Calculated properties

Ru-site Sn in amorphous Ru80P20, site average; r2SCAN (remark: this method missed its lab check; a learned potential made the glass; some hops end in hardly any well; only 2 sites gave a value; sites were chosen for an easy hop of the host's atom); activation energy of the vacancy hop relative to Ru's own (barrier difference less binding): -0.65 eV
clean NiO(100) surface, etch step PF3(g) → F (on 1 Ni) + PF2 (on 1 O), which forms POF2, where the POF2 is held as an anion (PF3 breaking its P-F bond), 1.38 nm² surface cell; r2SCAN+rVV10 (remark: not checked against measurements; no Hubbard U); reaction energy (from the separated reactants to the product): -0.03 eV
ZrSiO4 (I41/amd), Y on Zr's site, net spin 1 μB at charge 0 and 0 μB at charge -1; HISS; mass-weighted displacement ΔQ between the charge states (0/-1): 3.04 amu^½ Å; largest displacement of an atom between the charge states (0/-1): 0.35 Å
O-substituted cubic BN (F-43m) ([O] = 1.3×10²¹ cm⁻³, 1.56% of N sites), host at its undoped r2SCAN lattice constants, with an ordered array of neutral impurities; r2SCAN (remark: the same calculation in HSE06 missed its lab check); change from spin-orbit coupling in the optical effective mass (undoped host with as many electrons in rigid bands): 0.0 %
m-hafnium oxide, Nb–vacancy defect pair (NbHf–VO), charge -3, spin 1, on the O site with 3 Hf at a mean 2.08 Å, about C1 symmetry, nucleus: Hf with 7 O at 2.04 to 2.26 Å, 3.85 Å from the atom with the most spin; HSE06 (remark: the ground state is unsure); net spin on the atom (in its Voronoi cell): 0.003 electrons; net d spin on the atom (in its PAW sphere): 0.003 electrons
pristine cobalt (0001) substrate, surface Co atom (bonded to H and 9 Co; level with the adsorbate-free surface's top heavy atom; one of 2 alike) beside the adsorbed product of the step AlHMe2 → AlMe2* + H*, surface concentration Γ = 1.19 nm⁻²; r2SCAN+rVV10 (remark: the product may have lower forms); bond length Co-H: 1.79 Å; shortest bond length Co-Co: 2.41 Å; longest bond length Co-Co: 2.48 Å
zinc-blende SiGe, P–P defect pair (PGe–PSi), an ordered alloy, charge +1, spin 1/2, about C3v symmetry, nucleus: P with 3 Ge at 2.38 Å and 1 P at 2.68 Å, part of the defect and with the most spin; DD-PBE0 on HSE06 geometries (remark: the isotropic part lacks core polarization); isotropic ³¹P hyperfine coupling a: 1043 MHz; axial ³¹P hyperfine coupling b (A∥ = a + 2b): 84.4 MHz
inward diffusion of F at the Co/Si-terminated CoSi2(110) surface, 1.2 F atoms/nm², from its most stable site on the surface to that up to 2.15 Å deep; rev-vdW-DF2 (remark: not checked against measurements); overall barrier (without zero-point energy): 4.21 eV; zero-point correction to the barrier: 0 eV; rate prefactor (300 °C): 1.5e+12 s⁻¹